Simulation summary

According to hybrid DFT (HSE06), NiAuTe (F-43m, no. 216) (remark: doubtful: it includes the strain energy of another functional's geometry) has an E_form of 0.0 eV/atom. At the PET-OMat-S (machine-learned potential) level, Nb2WTiC4 (P3m1, no. 156) shows an E_form of -0.2 eV/atom. According to DFT (LDA), ordered Mg0.25Zn0.75SnAs2 (P1, no. 1) (remark: doubtful: it includes the strain energy of another functional's geometry) has an E_form of -0.2 eV/atom. At the DFT (LDA) level, ScTa2Zn6 (P6/mmm) (remark: doubtful: it includes the strain energy of another functional's geometry) shows an E_form of -0.1 eV/atom. At the DFT (r2SCAN) level, Ba2SrCa3As6 (R32, no. 155) shows an E_form of -1.3 eV/atom. At the DFT (r2SCAN) level, CsZn2BO3Cl2 (R32, no. 155) shows an E_form of -2.0 eV/atom. At the OFR2 level, Bi4Al3GaO12 (P-1) shows an E_form of -2.0 eV/atom. At the PET-OMAD-S (machine-learned potential) level, RhSn2 (I4/mcm, no. 140) shows an E_form of -0.5 eV/atom. At the optB88-vdW level, MgY2Ag (P4/mmm, no. 123) shows an E_form of -0.2 eV/atom. According to MACE-MPA-0 (machine-learned potential), In3Al3P2Sb4 (P3m1, no. 156) has an E_form of -0.2 eV/atom. At the r²SCAN+D4+SOC level, stannite-type Cu2ZnSiTe4 shows an E_form of -0.2 eV/atom. According to r²SCAN+SOC, BeCdSi2Bi4 (I-4, no. 82) (remark: doubtful: it includes the strain energy of another functional's geometry) has an E_form of 0.3 eV/atom.